Calculated properties

| crystal | system | functional | remark | parent bulk phase energy with the monoclinic (P21/c) bulk set to zero [meV per cation] |
|---|---|---|---|---|
| slab model of the tetragonal Hf0.5Zr0.5O2 (110) surface (P42/nmc, free-standing, 8 cation layers) | indexed on a 3.6 × 3.6 × 5.2 Å cell, Hf and Zr in alternate planes, bare | HSE06 on r2SCAN+rVV10 geometries | not checked against measurements | 124.8 |
| (111) slab in vacuum with 5 cation layers cleaved from bulk cubic HfO2 (space group P-43m) | with 2 × (O replaced by 2 F) on each face per 44 Å² cell | r2SCAN+rVV10 | not checked against measurements | 152.1 |
| vacuum-separated ZrO2 (001) slab containing 8 cation planes and constructed from the non-centrosymmetric orthorhombic structure (space group Pca2_1) | polar axis c, bare, faces named by its polarization as cut | PBEsol on r2SCAN+rVV10 geometries | not checked against measurements | 52.3 |